At the HSE06 level, Pb3CdSnTe5 (No. 166) (R3m order with 14% unlike pairs) (remark: doubtful: it includes the strain energy of another functional's geometry) shows an energy relative to the R3m ordering with 29% unlike pairs of -3.503 meV per atom.
At the r2SCAN+rVV10 level, In7P4As3 (No. 160) (R3m order with 14% unlike pairs) (remark: doubtful: it includes the strain energy of another functional's geometry) shows an energy relative to the R3m ordering with 29% unlike pairs of -0.146 meV per atom.
According to HSE06, ordered AlP0.4As0.2Sb0.4 (No. 160) (R3m order with 14% unlike pairs) has an energy relative to the R3m ordering with 29% unlike pairs of -0.521 meV per atom.
According to PET-OMAD-S (machine-learned potential), Hg4Zn3Te7 (No. 160) (R3m order with 14% unlike pairs) has an energy relative to the R3m ordering with 29% unlike pairs of -0.069 meV per atom.
At the r2SCAN level, MgPb3SnTe5 (No. 160) (R3m order with 7% unlike pairs) shows an energy relative to the R3m ordering with 29% unlike pairs of 4.159 meV per atom.
According to PBEsol, ordered GeS0.2Se0.6Te0.2 (No. 160) (R3m order with 14% unlike pairs) has an energy relative to the R3m ordering with 29% unlike pairs of -0.299 meV per atom.
According to PBEsol, In4Al3Sb7 (No. 160) (R3m order with 14% unlike pairs) has an energy relative to the R3m ordering with 29% unlike pairs of 0.677 meV per atom.